Simulation summary

Within MACE-MPA-0 (machine-learned potential), InGaNAs (R3m) (-1% biaxial strain in the (0001) plane) is found to have a minimum optical phonon frequency ω_min at the Γ point (imaginary modes negative) of 35.29 cm^-1.
Within hybrid DFT (HSE06), Cd₅S₂Se₃ (#160) (ε_biax = -1% in the (0001) plane) is found to have an average volume per atom of 27 Å^3/atom.
Within DFT (r2SCAN), BaPt₂Ni (#166) is found to have a volumetric mass density of 10.55 g/cm³, an avg. NN distance rNN of 2.677 angstrom, a length of lattice vector a of 4.411 angstrom, a c of 16.42 angstrom and an average Pt-site bond length (6 nearest neighbors) of 2.586 angstrom.
HfCu (#67) was studied in PET-MAD-S 1.6 (machine-learned potential), where its average volume per atom equals 17 Å^3/atom.
Within mBJ, MgMn₃SeSTe₂ (#6) (remark: not the ground state) is found to have a magnetic moment per atom of 1.9 μB per atom.
Sr4ZnCdBi4 (Cm) was studied in hybrid DFT (HSE06), where its ΔEf equals -0.8 eV/atom.
InAl₂As₃ (#44) was studied in GFN1-xTB (tight binding), where its average volume per atom equals 23 Å^3/atom.
wurtzite ZnO (#186) (shear strain of +1.5% between the [0001] and [112̄0] directions) was studied in DFT (r2SCAN), where its calculated band-gap energy equals 1.2 eV. In experiments on unstrained ZnO (wurtzite, P63mc), the band gap is 3.2 eV.